Simulation summary

1. a-In-Ga-O (cation ratio In:Ga = 3:1), O atom (bonded to 4 In; 2.82 Å from the defect) at interstitial H (charge +1; as a hydroxyl; nearest metals In at 2.7 Å, In at 2.8 Å, In at 2.8 Å, Ga at 3.0 Å and In at 3.2 Å): r²SCAN (remark: such values missed their lab check; a learned potential made the glass; includes a lasting rearrangement of the glass) quadrupole coupling C_Q of ¹⁷O 2.11 MHz, field-gradient asymmetry η 0.65
2. MoO₃ + CO → MoO₂ + CO₂ (O transfer, gas phase): PBE0-D3(BJ)//ωB97X-D3(BJ) (remark: the same calculation in ωB97M-V missed its lab check on transition metals' reaction enthalpies) reaction enthalpy at 298 K -2.6 kJ/mol
3. reaction TiCpNCl3* → TiCpNCl2* + Cl* on N/Ti-terminated TiN(100): harmonic transition-state theory on RPBE//rev-vdW-DF2 log10 of the forward rate constant in s⁻¹ (200 °C) 10.5, log10 of the forward rate constant in s⁻¹ (300 °C) 11.0, log10 of the forward rate constant in s⁻¹ (400 °C) 11.3, log10 of the backward rate constant in s⁻¹ (300 °C, per site at unit coverages) 6.0
4. a-SiO₂ with a surface OH coverage of 4.1 per nm², reaction Ru(tmm)(CO)3 → Ru(tmm)(CO)2* + CO (Ru(tmm)(CO)3 = tricarbonyl(trimethylenemethane)ruthenium) at a full inhibitor layer of methanesulfonic acid (bound by MeSO3H + OH* → CH3SO3* + H2O; 3.4 per nm²), less one molecule per cell,, simulation cell cross-section 1.45 nm²: optB88-vdW//r²SCAN+rVV10 (remark: not checked against measurements; one patch of a glass that a learned potential made; the slab has a lower form) transition-state energy (relative to the separated reactants) 0.82 eV, activation barrier (from the adsorbed state) 1.88 eV, shift of the transition-state energy by the inhibitor (inhibited less uninhibited surface, each at its best site) 0.11 eV
5. the reaction Ta(HI)(NH)I4* → Ta(NH)I4* + HI* on N-terminated ε-TaN(10-11): harmonic transition-state theory on r²SCAN+rVV10//rev-vdW-DF2 (remark: the same calculation in rev-vdW-DF2 missed its lab check on barriers; a reactant or product has no intact minimum; further bonds break past the saddle) log10 of the backward rate constant in s⁻¹ (300 °C, per site at unit coverages) -13.9
6. aqueous conversion of [YF5(H2O)]²⁻ (octahedral, singlet) to [YF5(H2O)2]²⁻ (pentagonal bipyramidal, singlet), stoichiometry completed with H₂O(l): ωB97M-V/SMD//B3LYP-D4 with 12 explicit outer waters and a learned potential's vibrations (remark: not checked against measurements; unsure by about 10 kJ/mol) standard Gibbs energy change at 25 °C 32.0 kJ/mol
7. orthorhombic tungsten(VI) fluoride: r²SCAN+rVV10//rev-vdW-DF2 (remark: not checked against measurements; has imaginary modes) energy of formation -2.9 eV per atom [experiment: WF6 (phase not stated): formation enthalpy -418.2 kcal/mol, or -2.591 eV/atom (solid, referred to 298 K, above its melting point)]
8. Si(100)-(2×1), with one H on each dimer atom, carrying the product of Si-H* + RuCpEt(CO)2 → Si-RuEt(CO)2* + CpH, reaction RuEt(CO)2* + H2 → RuH(CO)2* + C2H6 (with further changes of bonds), 1.18 nm² supercell, gas pressure 10 Pa: transition-state theory on HSE06-D3(BJ)//r²SCAN+rVV10 (remark: not checked against measurements; a lower path may exist; includes a rearrangement of the surface) Arrhenius activation energy of the reaction from the adsorbed state (250 °C) 0.70 eV, log10 of the rate constant of the reaction from the adsorbed state in s⁻¹ (250 °C) 6.2
9. gas-phase reaction YCp2Me → YCp2 + Me: PBE0-D3(BJ) Y-C distance to the leaving ligand in the reactant 2.376 Å, total Wiberg-Mayer bond order to the leaving ligand 0.74, relaxed force constant of the bond that breaks 134 N/m, Bader charge on the leaving ligand in the reactant -0.69 e, electronic dissociation energy to unrelaxed fragments 331 kJ/mol
10. fluorinated α-Al2O3(0001), with 15.3 bridging F per nm², etch step *AlF3 + *O + HF(g) + HF(g) → *AlF3-F + *O-H + HF(g) (HF splitting its H-F bond over AlF3 and O, with a second HF as the proton's relay), 1.37 nm^2 surface supercell: rev-vdW-DF2//r²SCAN+rVV10 (remark: not checked against measurements; a lower path may exist; a surface atom is also pulled from its site) activation barrier (from the adsorbed state) 3.68 eV, transition-state energy (relative to the separated reactants) 3.21 eV, reverse barrier (from the adsorbed products) 3.24 eV
11. Mg2Cu (Fddd), with a the shortest axis and c the longest: LAK (remark: not checked against measurements) Fermi surface area summed over both spins 21.3 Å⁻², mean Fermi velocity 9.39 ×10⁵ m/s, density of states at the Fermi level 0.273 states/(eV atom)
12. cubic diamond (carbon), gold in an interstitial position: HSE06 (remark: a lower state may be missing; not converged with the cell's size; spin-orbit coupling matters here, and is left out; less sure for a partly filled d or f shell; a charge may not be stable; the host's gap may be too narrow; the guest may have taken a host atom's site; this method missed its lab check) transition level above valence band (+1/0) 3.03 eV, transition level below conduction band (+1/0) 2.27 eV, transition level above valence band (0/-1) 3.11 eV, transition level below conduction band (0/-1) 2.18 eV
13. CaPtAs (#109), at the r2SCAN equilibrium geometry: r²SCAN + Boltzmann transport with a constant mean free path (remark: this method missed its lab check; a component's sign depends on the scattering that is assumed; so anisotropic that a polycrystal's value can lie far from the mean) ordinary weak-field Hall coefficient at 295 K (negative if electron-like) (field along a) 4.58 ×10⁻¹⁰ m³/C, ordinary weak-field Hall coefficient at 295 K (negative if electron-like) (field along c) 1.39 ×10⁻¹⁰ m³/C, ordinary weak-field Hall coefficient at 295 K (negative if electron-like) (averaged over directions) 3.52 ×10⁻¹⁰ m³/C
14. entrance-channel complex of the gas-phase MoOF₄ + c-(OSiH₂OSiH₂) → MoO(OSiH₂OSiH₂F)F₃ reaction, singlet; second reactant: a molecular model of a siloxane ring of two Si; surface modeled: silica: PBE0-D3(BJ)//ωB97X-D3(BJ) (remark: not checked against measurements) enthalpy at 298 K relative to the separated reactants -71.2 kJ/mol
15. isolated neutral P–Ta atom pair, lowest electronic state found, relative to the separated-atom limit: scalar-relativistic CCSD(T) (remark: not checked against measurements; lacks spin-orbit coupling, which matters here; less sure, as one determinant describes the pair poorly) interaction energy (1.1 Å apart) 76.90 eV, interaction energy (1.2 Å apart) 48.95 eV
16. SiCl2 adsorbed on Si-terminated Mo3Si(110): r²SCAN+rVV10//rev-vdW-DF2 (remark: the same calculation in rev-vdW-DF2 missed its lab check on binding energies) harmonic free energy of adsorption at 10 Pa (200 °C) -1.34 eV, harmonic free energy of adsorption at 10 Pa (300 °C) -1.08 eV, harmonic free energy of adsorption at 10 Pa (400 °C) -0.82 eV
17. reaction Pt(acac)* → Pt(CH3C(O)CHC(CH2)O)* + H* on Pt(111), acac: acetylacetonate: optB88-vdW//rev-vdW-DF2 (remark: this method puts whole depositions too far uphill) reaction energy (each species adsorbed separately) -0.11 eV
18. amorphous In-Ga-Zn oxide (In:Ga:Zn = 2:1:2): DD-PBE0 (remark: a learned potential made the glass; larger cells give narrower gaps) theoretical gap with tail states 3.16 eV
19. reaction Mo((CH3)3CN)2(N(CH3)2)2(g) + 8 SiHCl3(g) → MoSi2(s) + 6 SiCl4(g) + 2 CH3C(CH2)CH3(g) + 2 CH3NCH2(g) + 6 H2(g) + N2(g): rev-vdW-DF2 (remark: this method missed its lab check, putting depositions too far uphill) electronic reaction energy 2.57 eV, reaction free energy with each gas at 1 bar (200 °C) -2.95 eV, reaction free energy with each gas at 1 bar (300 °C) -3.91 eV, reaction free energy with each gas at 1 bar (400 °C) -4.88 eV
20. Ir(111)-(2×2) with 0.25 ML of O in fcc sites, surface Ir atom (bonded to H, O and 9 Ir, and to B of the adsorbate; 1.0 Å below the adsorbate-free surface's top heavy atom; one of 2 alike) beside intact adsorbed BH3, areal coverage of 0.98 per square nanometer: r²SCAN ΔSCF on r²SCAN+rVV10 geometries (remark: its lab check passed, but had no case like this; at best metastable, as a reacted form is lower) core-level Ir 4f7/2 binding energy (from the Fermi level, calibrated to one measured line) 61.18 eV, core-level Ir 4f7/2 binding-energy shift (relative to the substrate's own line) 0.37 eV, initial-state part of the Ir 4f7/2 shift (relative to the substrate's own line) 0.18 eV, final-state (screening) part of the Ir 4f7/2 shift (relative to the substrate's own line) 0.19 eV
21. substrate-free HfO₂ film 6 cation layers thick, cut parallel to the (010) plane of the monoclinic P21/c crystal, 26 Å² surface cell, 2 O swapped for NH on each of the top and bottom faces: r²SCAN+rVV10 (remark: the same calculation in HSE06 missed its lab check; sensitive to the arrangement of H; the k-mesh can miss a band edge) ionisation energy (from the bulk band edge, mean of both faces) 5.79 eV
22. a-InGaZnO₄ obtained at a quenching rate of 270 K ps⁻¹, O atom (neighbours Ga at 1.86 Å (which has 4 O), In at 2.10 Å (5 O), In at 2.15 Å (5 O)), no defects, quench #1, broadening = 1 eV, energy calibrated to expt. ZnO peak: LAK with a full core hole on r²SCAN geometries (remark: such values missed their lab check; a learned potential made the glass) onset of the O K-edge absorption (where the cross-section reaches 0.25 Mb) 531.62 eV, centroid of the O K-edge absorption (over 528 to 548 eV) 538.21 eV, peak energy of the O K-edge absorption (1st of 4 peaks) 533.1 eV, peak energy of the O K-edge absorption (2nd of 4 peaks) 536.8 eV, peak energy of the O K-edge absorption (3rd of 4 peaks) 541.1 eV, peak energy of the O K-edge absorption (4th of 4 peaks) 546.6 eV
23. BaMg₄Si₃ (#123), at the r2SCAN equilibrium geometry: r²SCAN + Boltzmann transport with a constant mean free path (remark: not checked against measurements) transverse orbital magnetoresistance Δρ/ρ (averaged over three axes, with field times mean free path at 100 T nm) 3.8 %, transverse orbital magnetoresistance Δρ/ρ (averaged over three axes, with field times mean free path at 1000 T nm) 120 %, longitudinal orbital magnetoresistance Δρ/ρ (averaged over three axes, with field times mean free path at 100 T nm) 0.83 %, longitudinal orbital magnetoresistance Δρ/ρ (averaged over three axes, with field times mean free path at 1000 T nm) 5.1 %
24. sinoite (disilicon dinitride oxide), vacancy–vacancy complex (Va_N–Va_Si), charge 0, spin 1/2, about C1 symmetry, nucleus: O with 2 Si at 1.66 Å, 3.0 Å from the atom with the most spin: HSE06 principal ¹⁷O hyperfine value (smallest in size) -5.61 MHz, principal ¹⁷O hyperfine value (middle in size) -5.62 MHz, principal ¹⁷O hyperfine value (largest in size) -10.9 MHz, core-polarization part of the isotropic ¹⁷O hyperfine coupling 1.10 MHz
25. SiO₂ layer on the (001) surface of silicon, Si atom (bonded to 4 O at 1.60 to 1.62 Å; 5.6 Å into the amorphous SiO2 from the interface) (the lower in binding energy of 2 such) in a stack: PBEsol ΔSCF on HSE06 geometries (remark: atoms' shifts narrowly missed their lab check; one small model of the interface; the frozen core made Si's shifts 12% too large in test molecules; includes this model's interface dipole) core-level Si 2p binding-energy shift (relative to the mean line inside the Si) 3.66 eV, initial-state part of the Si 2p shift (relative to the mean line inside the Si) 1.26 eV, final-state (screening) part of the Si 2p shift (relative to the mean line inside the Si) 2.40 eV
26. clean NiAl(110), surface Ni atom (bonded to 6 Al and 4 Ni, and to O of the adsorbate; 0.1 Å below the adsorbate-free surface's top heavy atom) beside adsorbed atomic O, areal coverage of 1.08 per square nanometer: r²SCAN ΔSCF on r²SCAN+rVV10 geometries (remark: its lab check passed, but had no case like this) core-level Ni 2p3/2 binding energy (from the Fermi level, calibrated to one measured line) 852.45 eV, core-level Ni 2p3/2 binding-energy shift (relative to the substrate's own line) -0.42 eV, initial-state part of the Ni 2p3/2 shift (relative to the substrate's own line) -0.13 eV, final-state (screening) part of the Ni 2p3/2 shift (relative to the substrate's own line) -0.29 eV
27. reaction of F⁻(aq) with the low-k SiOCH model cluster Si(CH₃)₃-OH that breaks the Si–O bond, associative attack at 1 molar etchant, with 3 more water molecules included explicitly: PBE0-D3(BJ)/SMD//B3LYP-D4 (remark: this method missed its lab check) Gibbs energy barrier at 25 °C (largest rise from the reactants or any minimum reached first) 98.6 kJ/mol, log10 of the Eyring rate per bond in s⁻¹ (25 °C, 1 mol/L of etchant) -4.5
28. Cl-covered Ge(110), reaction GeH4(g) + Cl* → GeH3* + HCl(g) (exchange with a surface group; the two bonds swap partners) at a surface Ge atom, 1.36 nm² cell: HSE06-D3(BJ)//r²SCAN+rVV10 (remark: not checked against measurements; a state may be no true minimum; includes a rearrangement after desorption; includes the strain of a crowded layer) desorption energy of the gaseous product -2.08 eV
29. single P adatom on clean InP(110): r²SCAN+rVV10 distance to the nearest In atom (at the easiest hop's saddle) 2.69 Å, height above the clean surface's outermost atom (at the easiest hop's saddle) 0.61 Å, Bader charge (at the easiest hop's saddle) -0.31 e, magnitude of its Hirshfeld spin moment (at the easiest hop's saddle) 0.67 μB
30. anatase TiO2, (001) film at +1% biaxial strain, space group I41/amd, the ideal anatase cell's axes a ≤ b, single domain at 0 K and fixed strain: GGA-PBEsol (remark: the same calculation in r2SCAN+rVV10 missed its lab check) mean static permittivity 66.2, static permittivity normal to the film 29.1, static permittivity along a 84.7, static permittivity along b 84.7, static permittivity along c 29.1
31. gaseous XeF2, name: xenon difluoride: ωB97M-V//ωB97X-D3(BJ) Xe 5p share of the orbital emptied by vertical ionization 53 %, F 2p share of the orbital emptied by vertical ionization 47 %, root-mean-square radius of the orbital emptied by vertical ionization 1.7 Å
32. polar orthorhombic ZrO₂ (space group 29) with cation-site Gd at 12.5% and compensating O vacancies on 3.12% of the O sublattice, ε_biax = 0%, (111) film, one Zr₂₈Gd₄O₆₂ SQS, monodomain, axes: 1 long, 3 along P (P = 0 in fluorite): LDA (remark: not checked against measurements; a more distorted form of the stress-free polar phase is lower) elastic constant C11 299 GPa, elastic constant C22 374 GPa, elastic constant C33 387 GPa, elastic constant C23 144 GPa, elastic constant C13 128 GPa, elastic constant C12 148 GPa